crystal & space group & system & functional & heat of solution of Ne on C's site [eV] & heat of solution of Ne on C's site at saturation [eV] & change of volume by one atom of Ne on C's site [Å³] \\
\hline
ZrTa5C6 & C2/m & dilute Ne solute & r2SCAN & 5.42 & 5.42 & 9.3 \\